Simulation summary

* amorphous organosilicate dielectric (SiCOH) averaging 0.67 methyl groups per silicon atom (simulated as Si27C18O45H54), reaction Si-O + H2O → Si-OH + H-O of one molecule with one Si-O bond, at one 1.62 Å bond picked as typical, with the attacked Si bonded to 3 O and 1 C, and the leaving O to 2 Si at an angle of 150° to the bond, before the molecule comes: r2SCAN+rVV10 (remark: the glass is a bond-switching model) Bader charge of the attacked Si 3.16 e, Bader charge of the leaving O -1.64 e
* carbon-doped oxide (SiCOH) with one CH3 per Si (amorphous Si22C22O33H66 model), reaction Si-CH3 + H2O → Si-OH + CH4 of one molecule with one Si-CH3 bond, at one 1.83 Å bond picked for a low product, with the attacked Si bonded to 3 O and 1 C, and the leaving C to 3 H and 1 Si at angles of 108°, 111° and 113° to the bond, at the transition state: r2SCAN+rVV10 (remark: the glass is a bond-switching model) Bader charge of the attacked Si 3.20 e, Bader charge of the leaving C -0.70 e, Bader charge of the molecule's O -1.36 e, Bader charge of the transferred H 0.46 e